Computed values

At the r2SCAN+rVV10 level, the reaction OH* + pyrrole → NC4H4* + H2O on amorphous Al2O3 with 7.2 OH per nm² (1.11 nm² cell) (remark: this method missed its lab check on barriers; includes a surface proton's move; one patch of a glass that a learned potential made; other bonds change too; the slab has a lower form) shows an activation barrier (from the adsorbed state) of 1.00 eV.
At the r2SCAN+rVV10 level, the reaction Al* + en(g) → Al(en)* (en = ethylenediamine) at a top Al atom (originally bonded to 5 F) on alpha-AlF3 (01-12), 5-fold coordinated site (1.92 nm² cell) (remark: not checked against measurements) shows a reaction energy of the ligand's uptake of -3.35 eV.